Compound; Space group; Case; Functional; Remark; Result
MnP₂O₇; P2₁; at T = 600 K; r2SCAN+U; -; "lattice thermal conductivity 2.6 W/(m K); isotopically pure lattice thermal conductivity 2.6 W/(m K); lattice thermal conductivity in 100 nm grains 2.3 W/(m K); lattice thermal diffusivity 0.88 mm²/s; isochoric heat capacity 2.95 MJ/(m³ K); heat capacity weighted anharmonic linewidth percent of frequency 3.0"
K2PtCl4; P4/mmm; holes; HSE06 with spin–orbit coupling; -; "Seebeck coefficient at 600 K (doping 1e+18 per cm³) 767 μV/K; Seebeck coefficient at 600 K (doping 1e+19 per cm³) 568 μV/K; Seebeck coefficient at 600 K (doping 1e+20 per cm³) 369 μV/K; Seebeck coefficient at 600 K (doping 1e+21 per cm³) 167 μV/K"
Dy2O2S; P-3m1; at 300 K; r2SCAN; -; "frequency below which heat is carried (50%) 70 cm-1; frequency below which heat is carried (90%) 147 cm-1"
Mg₂FeSbO₆; R3; -; r2SCAN+U and HSE06; -; "electronic permittivity 3.97; ionic permittivity 8.96; refractive index 1.99; birefringence 0.008; reflectance below the gap 0.110; electronic polarisability 12.5 Å³ per formula unit"
cubic CsSnCl₃; Pm-3m; conduction-band electrons; r2SCAN with spin–orbit coupling; The undoped crystal's own electrons and holes change the coefficient by 10 μV/K or more up to 10¹⁸ per cm³ at 900 K, and the second set's often at heavier doping and lower temperature too. Those values hang on the gap, and on giving electrons and holes the same relaxation time. r2SCAN usually makes a gap too narrow. HSE06 gives these bands a gap of 0.81 eV; "Seebeck coefficient at 900 K (doping 1e+18 per cm³) -271 μV/K; Seebeck coefficient at 900 K (doping 1e+19 per cm³) -295 μV/K; Seebeck coefficient at 900 K (doping 1e+20 per cm³) -160 μV/K"
wurtzite MgSe; P63mc; -; r2SCAN+rVV10; -; "percent change of axes for 1 percent of volume (a) 0.33; percent change of axes for 1 percent of volume (c) 0.34"
SrMnIrO₆; P312; at T = 300 K; r2SCAN+U; -; "lattice thermal conductivity (a) 8.6 W/(m K); lattice thermal conductivity (b) 8.6 W/(m K); lattice thermal conductivity (c) 4.1 W/(m K)"
NaLuS₂; R-3m; at T = 300 K; r2SCAN; -; "median speed (heat carriers along the worst direction) 1.8 km/s; median lifetime (heat carriers along the worst direction) 37 ps"